* titanium, (0001) thin film, about 9 Å thick, with Nb for the outermost Ti: r2SCAN WF 4.83 eV
* HfSn2S5Se in Cm: rev-vdW-DF2 E_f -0.83 eV/atom
* CrGeTe₂ in #58, (001)-oriented surface, 4.0 Å film: LDA surface energy 0.44 J m-2
* rutile VO2 in P42/mnm, neutral V vacancy, 24-atom cell: PBEsol average DOS within approximately ±0.4 eV of the Fermi level 0.329 states/eV per atom, spin polarisation near the Fermi level 52.26 %, total spin moment per cell 2.928 μB, largest on-site spin moment 0.561 μB